Simulation summary

hydroxylated α-Al2O3(0001) (15.3 bridging OH/nm²), C atom (in C8H17Cu2N2; bonded to 2 N and C) of the adsorbed product of the step O-H* + [Cu(iPr-amd)]2 → O-Cu2(iPr-amd)* + HiPr-amd (iPr-amd = N,N'-diisopropylacetamidinato), coverage 0.73 × 10¹⁴ cm⁻² / r2SCAN+rVV10 (remark: the product may have lower forms) / bond length d(C-N): 1.33 Å / r(C-C): 1.51 Å / vertical offset Δz from the highest non-H atom of the pre-adsorption surface: 4.1 Å
BN [F-43m], C on B's site next to a vacancy of B, charge 0, Cs symmetry / RPBE at r2SCAN's lattice / defect bond length d_C-N (shortest): 1.410 Å